With RPBE//rev-vdW-DF2, we obtain for the elementary step RuO3(OH)* + H* → RuO3* + H2O* on Ru(10-11) (remark: a bond is so stretched that an adsorbate may be little more than its pieces; the saddle is only one stage's, and another may be higher; the barrier may be far too high, as the path may not begin at the reactant's lowest pose; the path may not begin at the reactant's pose; DFT didn't follow the whole path) an activation barrier from the separately adsorbed reactants of 1.19 eV.

Calculations on the elementary step CH3C(CH3)N* + O* → CH3C(CH2)N* + OH* on Mo(111) with rev-vdW-DF2 (remark: this method missed its lab check) yield an activation barrier from the separately adsorbed reactants of 0.79 eV.

Calculations on the elementary step CCHCHCHCCHCH2CO* + O* → CCHCHCHCCCH2CO* + OH* on Rh(211) with optB88-vdW//rev-vdW-DF2 (remark: the same calculation in rev-vdW-DF2 missed its lab check) yield an activation barrier from the separately adsorbed reactants of 1.52 eV.

Calculations on the reaction cod* + O* → cyclo[CCH2CH2CHCHCH2CH2CH]* + OH* on Ir(111) (cod: 1,5-cyclooctadiene) with RPBE//rev-vdW-DF2 yield an activation barrier from the separately adsorbed reactants of 1.02 eV.